| formula | space group | method | result |
|---|---|---|---|
| Th₂NbB₆C₃ | P6/mmm, no. 191 | r²SCAN | density of states at the Fermi level with spin-orbit coupling 0.23 per eV per atom |
| Ca₂AuZn₂ intermetallic | C2/m, no. 12 | r²SCAN | density of states at the Fermi level with spin-orbit coupling 0.53 per eV per atom |
| Pa2NiBi4 | P-4m2 | r²SCAN+rVV10 | density of states at the Fermi level with spin-orbit coupling 1.35 per eV per atom |
| HfZr₂Cu₃Al₃ intermetallic | Amm2, no. 38 | r²SCAN | density of states at the Fermi level with spin-orbit coupling 0.31 per eV per atom; cohesive energy E_c including the spin-orbit interaction 4.87 eV per atom |
| CoNiIr₂ intermetallic | Cm, no. 8 | r²SCAN | density of states at the Fermi level with spin-orbit coupling 1.18 per eV per atom; cohesive energy E_c including the spin-orbit interaction 5.46 eV per atom |
| La4CuAu3 | Pmm2 | r²SCAN | density of states at the Fermi level with spin-orbit coupling 0.65 per eV per atom |
| CaPtZn11 | C2/m | r²SCAN | density of states at the Fermi level with spin-orbit coupling 0.30 per eV per atom; cohesive energy E_c including the spin-orbit interaction 2.06 eV per atom |
| Mn2AuI8 | C2/m | r²SCAN+U+rVV10 | density of states at the Fermi level with spin-orbit coupling 0.20 per eV per atom |
| HfPt2Cu | Pmmn | r²SCAN | density of states at the Fermi level with spin-orbit coupling 0.38 per eV per atom; cohesive energy E_c including the spin-orbit interaction 5.96 eV per atom |
| scandium platinum arsenide (Sc₅Pt₂As) | I4/mcm, no. 140 | r²SCAN | density of states at the Fermi level with spin-orbit coupling 0.65 per eV per atom |
| Sr₂Pt₃Al₈ intermetallic | P4₂/nmc, no. 137 | r²SCAN | density of states at the Fermi level with spin-orbit coupling 0.22 per eV per atom |
| Ca2Ir5Si4 | Fmmm | r²SCAN | density of states at the Fermi level with spin-orbit coupling 0.40 per eV per atom; cohesive energy E_c including the spin-orbit interaction 5.81 eV per atom |
| sodium manganese tin sulfide (Na₄MnSn₃S₈) | R3̄m, no. 166 | r²SCAN | density of states at the Fermi level with spin-orbit coupling 0.28 per eV per atom |
| Mn₂Rh₃Pt₃ intermetallic | Pmmm, no. 47 | r²SCAN | density of states at the Fermi level with spin-orbit coupling 0.70 per eV per atom; cohesive energy E_c including the spin-orbit interaction 5.10 eV per atom |
| Ca₃Zn₂Bi₄ intermetallic | C2/m, no. 12 | r²SCAN+rVV10 | density of states at the Fermi level with spin-orbit coupling 0.20 per eV per atom |
| CaLaRhPt intermetallic | Amm2, no. 38 | r²SCAN | density of states at the Fermi level with spin-orbit coupling 0.19 per eV per atom; cohesive energy E_c including the spin-orbit interaction 4.92 eV per atom |